With DFT (r2SCAN), we obtain for Hg₂ZnBeTe₄ (I4̄2m) a density of 6.81 g/cm³, an energy above competing phases of 31 meV/atom and a cohesive energy of 2.23 eV/atom. Calculations on N₂O₄ (P2₁/c) with r2SCAN+rVV10 yield a density of 2.09 g/cm³, an energy above competing phases of -63 meV/atom and a cohesive energy of 3.73 eV/atom. Experiment gives N2O4 (solid, Im-3) a density of 1.979 g/cm³ (78 K). Calculations on the (110) surface of CaReO4 (Cmcm) with DFT (r2SCAN) yield an adsorption energy of whole H2 in r2SCAN of -0.12 eV. Calculations on ZnGa₁₄GeN₁₆ (P4̄m2) with HSEsol yield a calculated band gap of 1.81 eV. With r2SCAN+rVV10, we obtain for CsBa₈O₈ (Cmmm) a density of 5.09 g/cm³, an energy above competing phases of 85 meV/atom, a cohesive energy of 5.01 eV/atom and a states at Fermi level of 0.08 per eV per atom. With DFT (r2SCAN), we obtain for Ni₃Ga₂GeSi₃ (Cm) a volume of 13.8 Å³/atom. Calculations on K₂Cu₃AlTe₄ (C222) with DFT (r2SCAN) yield a formation energy of -0.60 eV/atom. Calculations on TiCoSi (Pnma) with DFT (r2SCAN) yield a volume of 12.9 Å³/atom. With DFT (r2SCAN), we obtain for RbMg₆(BF₄)F₁₂ (C2/m) a mean surface energy of the equilibrium shape of 0.22 J/m², a share of the equilibrium shape on its main form of face of 75 %, a flatness of the equilibrium shape of 4.99, an elongation of the equilibrium shape of 1.29 and a formation energy of a 5 nm particle of -3.614 eV per atom. Calculations on NbPd (P4/mmm) with DFT (r2SCAN) yield a formation energy of -0.30 eV/atom. With an optimally tuned hybrid (PBE-based), we obtain for TlSbO4 (P21/c) a tuned share of exact exchange at short range of 19.4 % and a spread of the Wannier function that it's tuned on of 0.94 Å². With HSE06+D3, we obtain for AlSbO₃ (R3̄) a calculated band gap of 3.68 eV. With DFT (r2SCAN), we obtain for a (11̄2) slab of SrLa₃Cr₂Ru₂O₁₂ (P1) a surface energy of 1.44 J/m2. With DFT (r2SCAN), we obtain for Cu₂Cr₃IrSe₈ (P4₃32) a volume of 19.9 Å³/atom. With r2SCAN+U, we obtain for BaNi₂V₂O₈ (R3̄) a magnetic moment of 0.00 μB/atom. Calculations on RbK₃Cu₄Se₄ (P3̄m1) with optB86b-vdW yield a magnetic moment of 0.00 μB/atom. With r2SCAN+rVV10, we obtain for CsNbSe₂ (P6̄m2) a formation energy of -1.14 eV/atom. Calculations on Pd3Au3Zn2Al4 (P-3m1) with DFT (r2SCAN) yield a formation energy of -0.55 eV/atom. Calculations on Zn₃BeSe₄ (I4̄2m) with hybrid DFT (HSE06) yield a calculated band gap of 3.03 eV. Calculations on MgHfN₂ (I4₁/amd) with DFT (r2SCAN) yield a formation energy of -1.70 eV/atom. With hybrid DFT (HSE06), we obtain for Mg4As2O (Pnma) a calculated band gap of 1.17 eV. With DFT (r2SCAN), we obtain for a (110) slab of Zr₂₄RuW₇N₄₈ (Cm) (remark: perhaps lowered by a distortion) a surface energy of 1.98 J/m2. With DFT (r2SCAN), we obtain for Ni₃InN (Cmcm) a shear modulus of 59 GPa and a Young's modulus of 156 GPa. With DFT (r2SCAN), we obtain for MnPd₄In (Cmcm) a density of 10.52 g/cm³, an energy above competing phases of 23 meV/atom, a cohesive energy of 4.17 eV/atom and a states at Fermi level of 0.36 per eV per atom.